Calculated properties

r2SCAN predicts that Sn in place of Al at the Σ = 5 (310) symmetric tilt grain boundary (tilt axis [001]) in θ-CuAl2 (one solute atom per 0.91 nm²) (remark: not checked against measurements) has a solute segregation energy to the energetically preferred site from a substitutional site in bulk CuAl2 (negative if bound) of -0.27 eV.